DFT results

| compound | space group | system | theory | remark | result | measured |
|---|---|---|---|---|---|---|
| Bi2Sb4S3Te6 | Cm | - | GLLB-SC | - | theoretical E_g (direct) 0.745 eV | - |
| LiCd2InTe4 | I-42m | Sn substituting for In, 1 in 4 | mBEEF | doubtful: it includes the strain energy of another functional's geometry | substitution energy E_sub 1.15 eV | - |
| TiTaMoRu | F-43m | neutral antisite Ru on the Ti sublattice (Ru_Ti), 32-site supercell, all Δμ = 0 relative to the elemental phases | DFT-r2SCAN | - | formation enthalpy 1.06 eV | - |
| CdMg₂Zn₂O₅ | C2 | - | DFT-HSE06 | - | 50th-percentile optical transition energy 9.942 eV | - |
| La6CSb2 | - | (111) film, about 12 Å thick (on the ordered crystal's own axes) | rev-vdW-DF2 | - | electron work function 3.13 eV | - |
| ordered PtS₁.₅Se₀.₅ | Cm | nanosheet, 1 monolayer | rVV10 | doubtful | valence band maximum below the vacuum level 6.46 eV | - |
| Rb₂Te₅ (110) surface | C2/m | 13.5 Å thick layer | DFT-PBEsol | - | theoretical E_g (direct) 0.827 eV | - |
| HfZr₂Ti₅N₈ | R3m | N-site O (O_N) (site 6 of 8), 12.5% O doping | rSCAN | - | mean density of states in a window of roughly ±0.4 eV centred on E_F 0.402 states/eV per atom | - |
| NbMo5Pt2 | P-4m2 | neutral Pt vacancy, 32-atom cell, from the pure elements | DFT-r2SCAN | - | formation enthalpy 3.60 eV | - |
| K2NiF4-type Ba₂ZrO₄ (100) surface | - | 4.2 Å thick layer | DFT-PBEsol | - | γ_surf 0.72 J/m^2 | - |
| HfTi₂C₂N | P3m1 | - | PET-OMat-S (machine-learned potential) | - | softest optical mode frequency at q = 0 (negative if unstable) 134.3 1/cm | - |
| hafnium silicate (HfSiO₄) | I4₁/amd | - | DFT-HSE06 | - | length of lattice vector a 6.591 Å; lattice parameter c 5.959 Å | a = 6.573 Å (zircon type (hafnon), synthetic) |
| Zr4NbPd3 | - | (110) film, about 7 Å thick, with Ni for the outermost Pd | DFT-r2SCAN | - | electron work function 3.87 eV | - |
| RuRhTe₄ | P2₁/c | - | MACE-MPA-0 (machine-learned potential) | - | formation energy -0.42 eV atom⁻¹ | - |
| ScPt₂Zn | P4/mmm | - | vdW-DF | - | formation energy -1.02 eV atom⁻¹ | - |
| Ga₃PAsSb | P-4m2 | neutral native P interstitial (Pᵢ), 24-site supercell, all Δμ = 0 relative to the elemental phases | r2SCAN+D3(BJ) | doubtful: it includes the strain energy of another functional's geometry | formation enthalpy 2.56 eV | - |